{"formula": "Cs2Ag2NiPdSe4", "sg": "Pmm2", "xc": "PBEsol", "remark": "without LO-TO splitting", "highest-frequency Γ mode without LO–TO splitting [cm⁻¹]": 278}